1. MoBS3 (space group P-3m1): DD-r2SCANH with spin-orbit coupling excess of the least direct gap over the band gap by DD-r2SCANH 0.54 eV
2. LiMgPd (space group Cmmm), no spin: r2SCAN density 4.81 g/cm³, cohesive energy 2.94 eV/atom, states at Fermi level 0.302 per eV per atom